First-principles data

We ran SOGGA on Hf3TiCN3 in Pm-3m, #221 and found that its electronic DOS in a window of about ±0.2 eV centered on the Fermi energy is 0.346 states/eV per atom.